Simulation summary

[r2SCAN ΔSCF on r2SCAN+rVV10 geometries] bare Mo(110), surface Mo atom (bonded to 10 Mo, and to N of the adsorbate; 0.1 Å above the adsorbate-free surface's top heavy atom) beside intact adsorbed HNEt2, coverage 0.89 per nm² (remark: its lab check passed, but had no case like this): EB(Mo 3d5/2) (EF = 0, calibrated to one experimental line) = 227.83 eV, Mo 3d5/2 CLS relative to the substrate component = -0.06 eV, initial-state contribution to the Mo 3d5/2 core-level shift relative to the substrate peak = 0.09 eV, Mo 3d5/2 core-level shift from the substrate line (final-state part only) = -0.15 eV